Simulation summary

SCAN gives SrMg6InGa [P4mm, #99] a calculated band gap of 0.00 eV.
GGA-PBEsol gives Ca6Se3O2 [C2/m, #12] a calculated band gap of 0.00 eV.
GGA-PBEsol gives ScIrGa2 [Cmcm, #63] (ε_[010] = -1.5%, uniaxial) a calculated band gap of 0.00 eV.
GW (G₀W₀@r2SCAN) predicts that ordered Sn0.5Si0.5PbO4 [Cmmm, #65] has a calculated band gap of 0.58 eV.
HSE06 hybrid DFT predicts that Al2B4AsP5 [Cm] has a calculated band gap of 0.92 eV.
HSE06 hybrid DFT gives LaYSc2Au4Si4 [C2/m, #12] a calculated band gap of 0.00 eV.
GGA-PBEsol predicts that CaLa2SiO6 [R-3, #148] has a calculated band gap of 4.22 eV.
HSE06 hybrid DFT predicts that MgTl2SiSe4 [I-42m, #121] has a calculated band gap of 1.22 eV.
GGA-PBEsol predicts that In3Ga2N4As [R3m, #160] (ε_[0001] = +0.75%, uniaxial) has a calculated band gap of 0.00 eV.
optB88-vdW predicts that HfCr2N [P4/nmm] (on the lattice of HfV2N) has a calculated band gap of 0.00 eV.
HSEsol gives zinc-blende CdSe [F-43m] (+2.4% biaxial strain in the (110) plane, other dimensions held) a calculated band gap of 1.16 eV. When unstrained CdSe (sphalerite, F-43m) is measured, the band gap is 1.7 eV (300 K, direct).
LAK predicts that NbAl [P21/m, #11] has a calculated band gap of 0.00 eV.
QSGW predicts that MgSnF6 [P312, #149] has a calculated band gap of 11.59 eV.
HISS+SOC predicts that SnGeC [P3m1, #156] has a calculated band gap of 0.00 eV.
PBE0 gives MgVI4 [R-3m, #166] (remark: doubtful: the k-points may have missed a band edge, or a crossing of bands) a calculated band gap of 4.40 eV.
revTPSS gives ScAlNb2O8 [P2] a calculated band gap of 3.21 eV.